Simulation summary

ScSbSe$_{3}$, Cd incorporated on the Sb sublattice in a sheet, sublattice concentration 1/4; r2SCAN+rVV10 (remark: doubtful); work function Φ: 6.30 eV
CoMnGe (No. 194), (11$\bar{2}$0)-oriented surface, t$_{film}$ = 4.0 Å; PBEsol; work function Φ: 4.69 eV
WTa$_{8}$ (No. 139), neutral O at an interstitial site, W-rich environment, 27 atoms per supercell; PBEsol; formation energy E$_{f}$: -2.90 eV
Ba2SrIn2As4 (P-1); r2SCAN; length of lattice vector a: 4.365 Å; lattice parameter b: 7.925 Å; lattice constant c: 8.654 Å
NaHF2 (Pnnm), Hg substituting for Na, 1 in 8; PBEsol; total magnetic moment per cell: 1 μ_B; largest atomic spin magnetic moment: 0.290 μ_B
NiIr (No. 141), (1 0 0)-oriented surface, t$_{film}$ = 7.3 Å; TM (remark: doubtful: it includes the strain energy of another functional's geometry); surface energy γ: 3.28 J/m^2
In$_{3}$Ir$_{2}$ (No. 164), (0001)-oriented surface, t$_{film}$ = 5.5 Å; HISS (remark: doubtful); work function Φ: 4.67 eV
CoC$_{4}$N$_{2}$H$_{4}$Cl$_{2}$, neutral C on the Cl site in a sheet, 26-atom simulation cell; PBEsol; total magnetic moment per cell: 3 μ_B; largest atomic spin magnetic moment: 1.164 μ_B